Simulation summary

Ba2PaS6 (I-4m2) was studied in r²SCAN, where its D_calc equals 4.93 g/cm³, its energy relative to competing phases equals 70 meV atom⁻¹, its cohesive energy Ec equals 4.92 eV atom⁻¹ and its DOS(EF) equals 0.31 per eV per atom.
Within r²SCAN, Li2AgGa (F-43m) is found to have a D_calc of 5.23 g/cm³, an energy relative to competing phases of 7 meV atom⁻¹, a cohesive energy Ec of 2.50 eV atom⁻¹ and a DOS(EF) of 0.30 per eV per atom.